- Au3Ag2In4 in P3m1, neutral In-on-Ag antisite (10-fold site), 36-atom cell: PBEsol DOS near E_F (about ±0.4 eV) 0.339 states/eV per atom
- CoNiSn4 in R-3m, (11-20) surface, 6.5 Å film: HSE06 (remark: doubtful: it includes the strain energy of another functional's geometry) surface energy σ 1.0 J/m^2
- InO6SbSr2 in C2/m, P_O (3-fold site), 1 in 18: PBEsol net spin magnetic moment per cell 1 μB, highest spin magnetic moment among all atomic sites 0.446 μB
- Cu2Si in P-62m, (10-10) surface, 9.9 Å film: LDA E_vac − E_F 5.0 eV
- Ga2VZr6, (10-10)-oriented film, about 13 Å thick (on the ordered crystal's own axes): r2SCAN theoretical electronic band gap 0.0 eV
- Ag4MgPd5 in P4/mmm, (110) surface, 4.5 Å film: PBEsol E_vac − E_F 4.8 eV
- Sc2HfS4 in Cmmm, neutral H interstitial, 28-atom cell: v2-sregTM DOS near E_F (about ±0.4 eV) 0.392 states/eV per atom
- H6Li2Pt in Fm-3m, In_Pt, 1 in 8: MACE-MPA-0 (machine-learned potential) substitutional energy 4.9 eV
- ScSb3Se4Te2 in Pm: LDA (remark: doubtful) CBM effective mass 0.16 m_0
- CsHO in Pnma, K substituting for Cs, 1 in 16: HISS+SOC theoretical max. energy gap near E_F 6.209 eV, theoretical energy separation between the highest filled and lowest empty states 6.209 eV
- LaGa2Al4 in Cmmm: PET-OMAD-S (machine-learned potential) (remark: without LO-TO splitting) highest optical phonon frequency at Γ 282 cm^-1
- CSi2 in Cm, B_C (site 1 of 4), 1 in 12: HSE06 (remark: doubtful: it includes the strain energy of another functional's geometry) substitutional energy -0.7 eV
- Se2Ta2Te in Pm: PET-OMat-S (machine-learned potential) cell volume per atom 23 Å³/atom
- At3Cd in C2, v_At⁰ (site 3 of 4), 32-atom cell: DD-r2SCANH (remark: doubtful) theoretical max. energy gap near E_F 1.610 eV
- Ga-III in I4/mmm, (100) surface, 11.2 Å film: PBEsol+D3 E_vac − E_F 4.2 eV [expt.: Ga (Cmce): work function 4.12 eV (photoelectric)]
- Ag4BaMg2Zn in R-3m, Ba_i⁰, 32-atom cell, from the pure elements: SCAN+rVV10 (remark: doubtful: it includes the strain energy of another functional's geometry) defect formation enthalpy ΔH_f 1.3 eV
- CoFeMnTi in F-43m: SevenNet-0 (machine-learned potential) (remark: without LO-TO splitting) highest optical phonon frequency at Γ 198 cm^-1
- RuTaV2 in F-43m, (110) surface, 8.6 Å film: LDA DOS near E_F (about ±0.2 eV) 1.113 states/eV per atom
- AlB2 in P6/mmm, (11-20) surface, 4.5 Å film: PBEsol DOS near E_F (about ±0.2 eV) 0.316 states/eV per atom
- As3Y2Zr in I4/mmm, (100) surface, 8.0 Å film: PBEsol E_vac − E_F 3.8 eV
- Bi5SbSe2Te7 in P1, I_Se (next to 6 Bi), 1 in 4: HSE06+D3(BJ) theoretical energy separation between the highest filled and lowest empty states 0.000 eV
- Sr6Ga5N in R-3c, neutral Sr vacancy, 24-atom cell: r2SCAN+D3(BJ) DOS near E_F (about ±0.4 eV) 0.345 states/eV per atom
- HfN2Zn in P3m1, Ge_N (6-fold site), 1 in 18: DD-RSH-CAM (remark: doubtful) theoretical max. energy gap near E_F 1.095 eV, theoretical energy separation between the highest filled and lowest empty states 1.095 eV
- NbO6Ra2V in I4/mmm, La_Ra, 1 in 6: SOGGA (remark: not the ground state; doubtful: it includes the strain energy of another functional's geometry) substitutional energy -1.0 eV